Calculated properties

Within GGA-PBEsol, rhombohedral Au₅Rb₄ in R-3m is found to have a net spin moment of 0.0 μB/atom.
Within GGA-PBE, cubic AsP in P2₁3 is found to have a net spin moment of 0.0 μB/atom.
Within GGA-PBE, Cs2TiBi2 in Ibam is found to have a net spin moment of 0.0 μB/atom.
Within r²SCAN+U, BaFeTeO6 in P312 (remark: the magnetic order is undecided) is found to have a net spin moment of 0.4 μB/atom.
Within r²SCAN, tetragonal ordered Ba₀.₅Sr₀.₅B₂C₂ in I422 is found to have a net spin moment of 0.0 μB/atom.
Within GGA-PBE, LiMgAs in F-43m is found to have a net spin moment of 0.0 μB/atom.
As measured, GaMn3 (I4/mmm) has a saturation moment per atom of 0.1 μB (D0_22). Within GGA-PBE, D022-GaMn₃ is found to have a net spin moment of 0.4 μB/atom.
Within r²SCAN, MnFeScO4 in P-4m2 is found to have a net spin moment of 0.0 μB/atom.
CaB2C4 in Amm2 was studied in r²SCAN, where its net spin moment equals 0.0 μB/atom.
Within r²SCAN, trigonal Lu₂O₆Te in P321 is found to have a net spin moment of 0.0 μB/atom.
rhombohedral CuLi₃MgSn₂ in R3m was studied in r²SCAN, where its net spin moment equals 0.0 μB/atom.
Within r²SCAN, trigonal N₃ReSiW₃ in P-3m1 is found to have a net spin moment of 0.0 μB/atom.
trigonal CN₂Nd₂O₂ in P-3m1 was studied in r²SCAN+rVV10 (remark: 4f moments left out), where its net spin moment equals 0.0 μB/atom.
Within r²SCAN+U, tetragonal AuCl₅Mn in I4 is found to have a net spin moment of 0.0 μB/atom.
tetragonal MnPZn in P4/nmm was studied in r²SCAN, where its net spin moment equals 0.0 μB/atom.
tetragonal Be₂F₆Mn in I-42m was studied in r²SCAN+U (remark: the magnetic order is undecided), where its net spin moment equals 0.0 μB/atom.